MgNi4Zn8 [I4/mmm, tetragonal] was studied in DFT (r2SCAN), where its crystallographic density Dx equals 7.46 g cm⁻³, its ΔE vs. competing phases equals 15 meV atom⁻¹, its energy of cohesion equals 2.67 eV atom⁻¹ and its electronic density of states at the Fermi level N(EF) equals 0.38 per eV per atom.
L12 FePd3 (1 1 1) [Pm-3m, cubic] was studied in DFT (r2SCAN), where its E_surf equals 1.62 J/m^2.
Within the Bethe-Salpeter equation (on r2SCAN's bands), Al2Ca4O11Si2 [C2, monoclinic] is found to have an Eb^BSE (lowest singlet exciton) of 0.686 eV, an energy separation from S1 to the first bright excitonic state of 0.000 meV, an E(first non-dark singlet) − E(S1) of 0.000 meV, a total oscillator strength of the lowest bright exciton of 0.20 per nm³ and an oscillator strength of the first bright exciton along its strongest polarization direction of 0.6 per nm³.
Within hybrid DFT (HSE06), ilmenite-type MgMnO3 is found to have an ε∞ of 4.87, a frequency of the lowest-lying optic mode at the zone centre of 258 1/cm and a maximum phonon frequency ω_max at Γ (with NAC) of 763 1/cm.